{"compound": "Al8Cu3NiRu4", "space_group": "Amm2", "method": "optPBE-vdW", "density of states within about 0.4 eV of the Fermi energy [states/eV per atom]": 0.356}
{"compound": "Sn3TaS8", "space_group": "P-3m1", "system": "-1.5% biaxial strain in the (0001) plane", "method": "HSE06+D3(BJ)", "density of states within about 0.4 eV of the Fermi energy [states/eV per atom]": 0.119}
{"compound": "Sn2AgNiPd4", "space_group": "P4/nmm", "method": "TPSS", "density of states within about 0.4 eV of the Fermi energy [states/eV per atom]": 0.565}
{"compound": "Ti2CN", "space_group": "P-3m1", "system": "P-3m1 order with 33% unlike pairs", "method": "DFT-r2SCAN", "density of states within about 0.4 eV of the Fermi energy [states/eV per atom]": 0.302}
{"compound": "Sn6PtNi3Co2", "space_group": "Pm", "method": "DFT-r2SCAN", "density of states within about 0.4 eV of the Fermi energy [states/eV per atom]": 0.390}
{"compound": "ZnCo2Sc3", "space_group": "P4/mmm", "system": "spins alternating (110) planes", "method": "DFT-PBEsol", "density of states within about 0.4 eV of the Fermi energy [states/eV per atom]": 0.617, "spin polarization ratio near the Fermi energy [%]": 5.27, "highest spin magnetic moment among all atomic sites [μ_B]": 0.297, "energy relative to the ferromagnetically initialized state [meV per Co atom]": 5.91}
{"compound": "Fe2Co7Pt3", "space_group": "Cm", "method": "mBEEF", "density of states within about 0.4 eV of the Fermi energy [states/eV per atom]": 0.758, "spin polarization ratio near the Fermi energy [%]": -59.51, "highest spin magnetic moment among all atomic sites [μ_B]": 3.026}
{"compound": "BiZr6Ti", "space_group": "R-3", "method": "DFT-r2SCAN", "density of states within about 0.4 eV of the Fermi energy [states/eV per atom]": 1.418}
{"compound": "Al3Cu10Ni", "space_group": "P3m1", "method": "DFT (LDA)", "density of states within about 0.4 eV of the Fermi energy [states/eV per atom]": 0.410}
{"compound": "V4CuTe8", "space_group": "F-43m", "method": "mBEEF", "density of states within about 0.4 eV of the Fermi energy [states/eV per atom]": 0.464, "spin polarization ratio near the Fermi energy [%]": 31.20, "highest spin magnetic moment among all atomic sites [μ_B]": 1.965}
{"compound": "TiHf7C2N2", "space_group": "Pmm2", "method": "HSE12s", "density of states within about 0.4 eV of the Fermi energy [states/eV per atom]": 0.369}
{"compound": "Cu8AuPd5", "space_group": "Amm2", "system": "at 10 GPa", "method": "DFT-r2SCAN", "density of states within about 0.4 eV of the Fermi energy [states/eV per atom]": 0.362}